DFT results

Cs2Mo9Te10 in R-3 | r2SCAN meta-GGA | formation enthalpy -0.53 eV per atom